Fe2P5O15 [Pc] by r2SCAN+U shifted to the HSE06 gap → index of refraction along b at a wavelength of 589 nm 1.67, refractive index (589 nm, 36° from c) 1.70, real part of the refractive index at 589 nm with the electric field 19° off the a axis 1.72
YMg2Ag2 [I4/mmm] by r2SCAN → 4d-projected electron count per Y site in the occupied bands 2.1, band center ε_4d − EF of occupied Y states -1.71 eV, 4d-projected electron count per Ag site in the occupied bands 9.8, band center ε_4d − EF of occupied Ag states -5.32 eV